DFT results

Task: estimate the RPBE on rescaled r2SCAN geometries result for a single H atom inserted into amorphous Ti35Si22N43 (averaged over cells, excluding ZPE) (remark: not checked against measurements; for H in metallic glasses such barriers are mostly above the measured ones; a learned potential made the glass).
Answer: Ea for permeation from H2(g) per atom 1.17 eV and Ea for diffusion 1.35 eV

Q: What does PBEsol on rescaled r2SCAN geometries give for a single H atom inserted into amorphous WSi2 (single cell, highest saddle point on the lowest-barrier percolation path, W neighbors at 1.81, 1.82 and 1.86 Å, no ZPE correction) (remark: not checked against measurements; the chain of hops may not join up in DFT; for H in metallic glasses such barriers are mostly above the measured ones; a learned potential made the glass)?
A: The Ea for permeation from H2(g) per atom is 0.81 eV and the Ea for diffusion is 1.00 eV.

Task: estimate the RPBE on rescaled r2SCAN geometries result for a single O atom inserted into amorphous Ir45Ta55 (in one cell, at the highest saddle of the easiest endless path, with nearby atoms Ta 1.98, Ir 2.00, Ta 2.07, Ta 2.41 Å away, without zero-point energy) (remark: not checked against measurements; for H in metallic glasses such barriers are mostly above the measured ones; a learned potential made the glass).
Answer: permeation activation energy EP per atom relative to O2 gas in its triplet state -1.09 eV and Ea for diffusion 1.68 eV

Task: estimate the PBEsol on rescaled r2SCAN geometries result for a single H atom inserted into amorphous TiSi (in one cell, at the highest saddle of the easiest endless path, with nearby atoms Si 1.70, Ti 1.80, Ti 1.84 Å away, without zero-point energy) (remark: not checked against measurements; for H in metallic glasses such barriers are mostly above the measured ones; a learned potential made the glass).
Answer: Ea for permeation from H2(g) per atom 0.41 eV and Ea for diffusion 1.04 eV

Task: estimate the RPBE on rescaled r2SCAN geometries result for an extra C atom in amorphous TiSi (in one cell, at the highest saddle of the easiest endless path, with nearby atoms Si 1.80, Ti 1.99, Ti 2.12, Ti 2.15 Å away, without zero-point energy) (remark: not checked against measurements; for H in metallic glasses such barriers are mostly above the measured ones; a learned potential made the glass).
Answer: activation energy of permeation (per atom, from diamond) 1.43 eV and Ea for diffusion 2.05 eV

Task: estimate the r2SCAN meta-GGA result for a single F atom inserted into amorphous Ta36Si14N50 (averaged over cells, excluding ZPE) (remark: not checked against measurements; a cell of the glass isn't fully settled; for H in metallic glasses such barriers are mostly above the measured ones; a learned potential made the glass).
Answer: Ea for permeation from F2(g) per atom -1.36 eV and Ea for diffusion 2.73 eV

Task: estimate the RPBE on rescaled r2SCAN geometries result for an extra N atom in amorphous Ti42Si8N50 (in one cell, at the highest saddle of the easiest endless path, with nearby atoms N 1.39, Ti 2.02, Ti 2.02, Ti 2.13, Ti 2.17 Å away, without zero-point energy) (remark: not checked against measurements; exchange with the host's own atoms wasn't searched, and may be easier; for H in metallic glasses such barriers are mostly above the measured ones; a learned potential made the glass).
Answer: Ea for permeation from N2(g) per atom 1.67 eV

Task: estimate the r2SCAN meta-GGA result for a single O atom inserted into amorphous Ta2N (averaged over cells, excluding ZPE) (remark: not checked against measurements; for H in metallic glasses such barriers are mostly above the measured ones; a learned potential made the glass).
Answer: permeation activation energy EP per atom relative to O2 gas in its triplet state -2.13 eV

Task: estimate the RPBE on rescaled r2SCAN geometries result for an extra Cl atom in amorphous Ti42Si8N50 (in one cell, at the highest saddle of the easiest endless path, with nearby atoms Ti 2.24, Ti 2.37, Si 2.44, Ti 2.47, N 2.57 Å away, without zero-point energy) (remark: not checked against measurements; for H in metallic glasses such barriers are mostly above the measured ones; a learned potential made the glass).
Answer: Ea for permeation from Cl2(g) per atom 2.56 eV

Task: estimate the RPBE on rescaled r2SCAN geometries result for a single C atom inserted into amorphous W2N (averaged over cells, excluding ZPE) (remark: not checked against measurements; for H in metallic glasses such barriers are mostly above the measured ones; a learned potential made the glass).
Answer: activation energy of permeation (per atom, from diamond) 1.91 eV

Q: What does RPBE on rescaled r2SCAN geometries give for a single C atom inserted into amorphous Ta4N5 (in one cell, at the highest saddle of the easiest endless path, with nearby atoms N 1.44, Ta 2.03, Ta 2.16, Ta 2.26, Ta 2.44 Å away, without zero-point energy) (remark: not checked against measurements; for H in metallic glasses such barriers are mostly above the measured ones; a learned potential made the glass)?
A: The activation energy of permeation (per atom, from diamond) is 2.94 eV.

Task: estimate the RPBE on rescaled r2SCAN geometries result for a single F atom inserted into amorphous WN (in one cell, at the highest saddle of the easiest endless path, with nearby atoms W 2.05, N 2.26, N 2.30, W 2.40, W 2.45 Å away, without zero-point energy) (remark: not checked against measurements; for H in metallic glasses such barriers are mostly above the measured ones; a learned potential made the glass).
Answer: Ea for permeation from F2(g) per atom 0.80 eV and Ea for diffusion 2.84 eV

Task: estimate the r2SCAN meta-GGA result for a single O atom inserted into amorphous Ta50C25N25 (single cell, highest saddle point on the lowest-barrier percolation path, Ta neighbors at 1.92, 2.01 and 2.09 Å, no ZPE correction) (remark: not checked against measurements; a saddle's energy may be too low, if the glass itself settled; for H in metallic glasses such barriers are mostly above the measured ones; a learned potential made the glass).
Answer: permeation activation energy EP per atom relative to O2 gas in its triplet state -1.12 eV and Ea for diffusion 2.53 eV

Task: estimate the r2SCAN meta-GGA result for a single H atom inserted into amorphous Ta36Si14N50 (averaged over cells, excluding ZPE) (remark: not checked against measurements; a cell of the glass isn't fully settled; for H in metallic glasses such barriers are mostly above the measured ones; a learned potential made the glass).
Answer: Ea for permeation from H2(g) per atom 1.21 eV and Ea for diffusion 1.76 eV

Q: What does PBEsol on rescaled r2SCAN geometries give for an extra O atom in amorphous Ru50Ta50 (in one cell, at the highest saddle of the easiest endless path, with nearby atoms Ta 2.00, Ta 2.00, Ta 2.02 Å away, without zero-point energy) (remark: not checked against measurements; for H in metallic glasses such barriers are mostly above the measured ones; a learned potential made the glass)?
A: The permeation activation energy EP per atom relative to O2 gas in its triplet state is -1.93 eV and the Ea for diffusion is 1.38 eV.

Task: estimate the RPBE on rescaled r2SCAN geometries result for a single N atom inserted into amorphous Ta36Si14N50 (single cell, highest saddle point on the lowest-barrier percolation path, Ta neighbors at 1.89, 1.99 and 2.23 Å, no ZPE correction) (remark: not checked against measurements; a saddle's energy may be too low, if the glass itself settled; exchange with the host's own atoms wasn't searched, and may be easier; for H in metallic glasses such barriers are mostly above the measured ones; a learned potential made the glass).
Answer: Ea for permeation from N2(g) per atom 1.69 eV

Task: estimate the r2SCAN meta-GGA result for a single O atom inserted into amorphous W36Si14N50 (in one cell, at the highest saddle of the easiest endless path, with nearby atoms Si 1.64, Si 1.66, N 2.16 Å away, without zero-point energy) (remark: not checked against measurements; for H in metallic glasses such barriers are mostly above the measured ones; a learned potential made the glass).
Answer: permeation activation energy EP per atom relative to O2 gas in its triplet state -0.24 eV and Ea for diffusion 3.77 eV

Task: estimate the PBEsol on rescaled r2SCAN geometries result for a single O atom inserted into amorphous MoN (averaged over cells, excluding ZPE) (remark: not checked against measurements; an unconverged hop may be higher; leaves out a cell with no converged saddle; for H in metallic glasses such barriers are mostly above the measured ones; a learned potential made the glass).
Answer: permeation activation energy EP per atom relative to O2 gas in its triplet state -0.67 eV

Q: What does PBEsol on rescaled r2SCAN geometries give for a single C atom inserted into amorphous WSi2 (in one cell, at the highest saddle of the easiest endless path, with nearby atoms Si 1.84, Si 1.85, Si 1.89, Si 2.33, W 2.58 Å away, without zero-point energy) (remark: not checked against measurements; for H in metallic glasses such barriers are mostly above the measured ones; a learned potential made the glass)?
A: The activation energy of permeation (per atom, from diamond) is 2.36 eV and the Ea for diffusion is 2.16 eV.

Q: What does PBEsol on rescaled r2SCAN geometries give for an extra H atom in amorphous Ti42Si8N50 (in one cell, at the highest saddle of the easiest endless path, with nearby atoms Ti 1.84, Ti 2.00, Ti 2.14 Å away, without zero-point energy) (remark: not checked against measurements; for H in metallic glasses such barriers are mostly above the measured ones; a learned potential made the glass)?
A: The Ea for permeation from H2(g) per atom is 1.06 eV and the Ea for diffusion is 1.84 eV.

Q: What does r2SCAN meta-GGA give for an extra H atom in amorphous Ru50Ta50 (mean over cells, without zero-point energy) (remark: this method missed its lab check on diffusion barriers; for H in metallic glasses such barriers are mostly above the measured ones; a learned potential made the glass)?
A: The Ea for permeation from H2(g) per atom is 0.22 eV and the Ea for diffusion is 0.55 eV.

Q: What does r2SCAN meta-GGA give for a single F atom inserted into amorphous TiSi (averaged over cells, excluding ZPE) (remark: not checked against measurements; a saddle's energy may be too low, if the glass itself settled; for H in metallic glasses such barriers are mostly above the measured ones; a learned potential made the glass)?
A: The Ea for permeation from F2(g) per atom is -1.37 eV.

Task: estimate the RPBE on rescaled r2SCAN geometries result for an extra H atom in amorphous Ni50Zr50 (in one cell, at the highest saddle of the easiest endless path, with nearby atoms Zr 1.93, Zr 1.96, Zr 1.97 Å away, without zero-point energy) (remark: the same calculation in r2SCAN missed its lab check on diffusion barriers; for H in metallic glasses such barriers are mostly above the measured ones; a learned potential made the glass).
Answer: Ea for permeation from H2(g) per atom 0.00 eV and Ea for diffusion 0.67 eV

Task: estimate the RPBE on rescaled r2SCAN geometries result for a single O atom inserted into amorphous Ru37Ta37N26 (in one cell, at the highest saddle of the easiest endless path, with nearby atoms Ta 2.02, Ru 2.03, Ru 2.05, Ta 2.16, Ta 2.53 Å away, without zero-point energy) (remark: not checked against measurements; for H in metallic glasses such barriers are mostly above the measured ones; a learned potential made the glass).
Answer: permeation activation energy EP per atom relative to O2 gas in its triplet state -0.41 eV and Ea for diffusion 2.27 eV